Calculated properties

compound, space group, theory, lowest optical phonon at the zone centre (negative if imaginary) [cm⁻¹]
AlIn2P3, "I-4m2, tetragonal", DFT (PBE), 63.31
CuKH3, "Pm-3m, cubic", DFT (PBEsol), 193.6